Calculated properties

Q: What does HSE06 hybrid DFT give for Sn2SiGe3 (space group Cm) (remark: without LO-TO splitting)?
A: The highest Γ-point phonon frequency is 384 1/cm.